Simulation summary

Task: estimate the HSE result for MoN (space group P63/mmc) (-1.5% biaxial strain in the (11-20) plane).
Answer: density of states N(E) averaged over approximately E_F ± 0.2 eV 0.274 states/eV per atom, strain energy per atom 11.91 meV/atom and average in-plane stress (tensile positive) -13.19 GPa